Calculated properties

r2SCAN+rVV10 predicts that tricarbonyl(cycloheptatriene)molybdenum adsorbed on a full inhibitor layer of ethanol (bound by EtOH + OH* → C2H5O* + H2O; 5.4 per nm²), less one molecule per cell, on amorphous Al2O3 with 7.2 OH per nm² (1.11 nm² cell) (remark: one patch of a glass that a learned potential made; the slab has a lower form) has a shortest distance from the molecule's O to the surface's Al of 2.13 Å, a height of the precursor's Mo above the undisturbed layer's top heavy atom of 1.2 Å and a net Bader charge of the adsorbed molecule of -0.03 e.
HSE06 gives substitutional Ta on the Mo site with an adjacent H adatom in freestanding single-layer 2H-MoSe₂ a most stable charge with Fermi level in mid gap of 0.00 e, a highest stable charge of 0.00 e and a lowest stable charge of -1 e.